## orthorhombic Ba$_2$La$_3$Cu$_2$CmO$_{10}$ [No. 38]
r2SCAN results
energy above hull: 2 meV/atom
cohesive energy: 5.96 eV/atom
density: 7.53 g/cm³
net moment: 5 μB per formula unit
formation energy with spin-orbit coupling: -2.856 eV/atom

## monoclinic Pb$_2$TeO$_5$ [No. 15]
r2SCAN results
bulk over shear modulus: 2.27
longitudinal sound speed: 3.83 km/s
transverse sound speed: 2.01 km/s
mean sound speed: 2.25 km/s
Debye temperature: 273 K
minimum lattice thermal conductivity: 0.72 W/(m K)

## rhombohedral NbBS [No. 166]
r2SCAN+rVV10 results
plasma frequency: 2.79 eV
rms Fermi velocity: 4.53 ×10⁵ m/s
resistivity times mean free path: 34.1 ×10⁻¹⁶ Ω m²
lowest plasma frequency: 0.31 eV
highest plasma frequency: 3.41 eV
resistivity times mean free path along best axis: 22.8 ×10⁻¹⁶ Ω m²

## Li3PaO4 [I4/mmm]
HSE06 results
calculated least direct gap: 5.17 eV
calculated band gap with spin-orbit coupling: 4.65 eV
calculated least direct gap with spin-orbit coupling: 4.98 eV